First-principles data

indium orthoarsenate (P21/c, monoclinic) by GGA-PBEsol => VRH shear modulus G 95.12 GPa, E_VRH 243.3 GPa, Hill-averaged Poisson ratio 0.279, longitudinal sound velocity vl (polycrystalline) 6.940 km/s, isotropic aggregate VS 3.843 km/s
MnSc2TeO8 (Cmmm, orthorhombic), spins ferromagnetic by r²SCAN+rVV10 => absorption edge at α = 10 μm⁻¹ 2.874 eV, reflectivity at 589 nm 20.08 %, real part of the complex refractive index at 589 nm 2.614, k (589 nm) 0.149, real part of the complex refractive index at 193 nm 2.189, k (193 nm) 1.099